Computed values

r2SCAN predicts that tetragonal Ta$_{3}$VCr$_{8}$ [P$\bar{4}$m2, No. 115] has a lowest Γ-point phonon frequency excluding acoustic modes (imaginary reported as negative) of 110.7 cm⁻¹.

rSCAN predicts that trigonal Ti$_{3}$WC$_{2}$As$_{2}$ [P3m1, No. 156] has an electronic DOS in a window of about ±0.2 eV centered on the Fermi energy of 0.219 states/eV per atom.